Within PBE+D4, a (101̄0) slab of ZnO (zinc(II) oxide) (t_film = 11.4 Å) is found to have an electron affinity χ of 4.91 eV. In experiments on it, the electron affinity is 4.6 eV (single crystal, (10-10) face, sputtered and annealed, extrapolated to time zero after annealing, ARUPS). A (112̄0) slab of ZnMgO₂ [P3m1] (t_film = 6.5 Å) was studied in r2SCAN+rVV10, where its electron affinity χ equals 3.24 eV. Within PBEsol, a (100) slab of ErTaO₄ (erbium tantalate) [I4̄m2] (t_film = 8.0 Å) is found to have an electron affinity χ of 5.35 eV. Within PBEsol, a (010) slab of Ta₂O₅ (tantala) [Pmmn] (t_film = 19.5 Å) is found to have an electron affinity χ of 4.73 eV. As measured, Ta2O5 (phase not stated) has an electron affinity of 3.3 eV. Within LDA, a two-dimensional (2D) nanosheet of BiSnSbTe₄ [C2/m] (1 ML) is found to have an electron affinity χ of 4.58 eV. A (112̄0) slab of Al₃P₂As [P3m1] (t_film = 5.9 Å) was studied in r2SCAN, where its electron affinity χ equals 5.14 eV. Within PBEsol, a (112̄0) slab of InGaZnO₄ (IGZO) [R3m] (t_film = 8.3 Å) is found to have an electron affinity χ of 4.69 eV. A (110) slab of Si₃C₂Ge [C222₁] (t_film = 4.5 Å) was studied in PBE, where its electron affinity χ equals 4.21 eV.